Simulation summary

compound & system & method & remark & O 1s XPS binding energy shift (initial-state approximation) referenced to the mean of all O sites in the defect-free film [eV] & change in the atom's initial-state O 1s binding energy on introducing the defect [eV] \\
\hline
amorphous InGaZnO4 & O atom (bonded to 1 In, 1 Ga and 1 Zn; 2.84 Å from the defect) at an O vacancy (charge 0; the missing O was bonded to 1 Ga and 2 Zn; nearest metals Zn at 1.6 Å, Ga at 1.7 Å, Zn at 1.8 Å, Zn at 2.7 Å and Zn at 3.3 Å) & r2SCAN & not checked against measurements; a learned potential made the glass; with the core hole its sign may differ & -0.32 & -0.04 \\